Simulation summary

| Crystal | Space group | Theory | Bulk modulus K [GPa] | measured |
|---|---|---|---|---|
| Li4Ni3Ti5O16 | P2/m, #10 | r2SCAN+U | 131 | - |
| InTa3O9 | P2_1/m, #11 | r²SCAN | 127 | - |
| CuInTeS | I212121 | r²SCAN | 59 | - |
| Ni3ZnSi2 | P1 | r²SCAN | 191 | - |
| La3AgO | Cmcm, #63 | r2SCAN+rVV10 | 60 | - |
| TiIrBe2 | Fm-3m, #225 | r²SCAN | 202 | - |
| MgNi2O3 | Immm | r²SCAN | 199 | - |
| HoMoN2 | Pnma, #62 | r²SCAN | 237 | - |
| SrSi6 | Cmcm, #63 | r²SCAN | 81 | - |
| ScPtP | Pnma, #62 | r²SCAN | 154 | - |
| silver indium sulfide | Pna2_1, #33 | r²SCAN | 58 | AgInS2 (chalcopyrite, I-42d): bulk modulus 54.1 GPa |
| bismuth nickelate | P2_1/c, #14 | r2SCAN+rVV10 | 173 | - |
| 3R-tantalum disulfide | - | r2SCAN+rVV10 | 54 | - |
| Al2C | P6_3/mmc, #194 | r²SCAN | 131 | - |
| Ba4Hf3O10 | I4/mmm, #139 | r²SCAN | 143 | - |
| Gd3CdAlS7 | P6_3, #173 | r²SCAN | 59 | - |